We ran r2SCAN on Zr$_3$SiN in Cmcm, no. 63 and found that its states at the Fermi level per eV per atom of its element (Zr 4d) is 0.60, its states at the Fermi level per eV per atom of its element (Si 3p) is 0.14 and its states at the Fermi level per eV per atom of its element (N 2p) is 0.053.
We ran r2SCAN on Ti$_{11}$Sb$_5$ in I422, no. 97 and found that its states at the Fermi level per eV per atom of its element (Ti 3d) is 1.17, its states at the Fermi level per eV per atom of its element (Sb 5s) is 0.008 and its states at the Fermi level per eV per atom of its element (Sb 5p) is 0.075.